GaCu3Sr2Ge4 [P-4m2, #115] by DFT (r2SCAN) → density of states at the Fermi level 0.33 per eV per atom
InCuRhSr [R3m, #160] by DFT (r2SCAN) → (ρλ)_max (worst transport axis) 33.0 ×10⁻¹⁶ Ω m²
Rh6Y5Ca [Immm, #71] by DFT (r2SCAN) → shear modulus G 39.4 GPa, Young's modulus 106 GPa, Poisson ratio (ν) 0.34, volumetric mass density 7.69 g/cm³, K 109 GPa, universal anisotropy index A^U 0.01
Rb2GeAs2 [Ibam, #72] by r2SCAN+rVV10 → volume 32.9 A^3/atom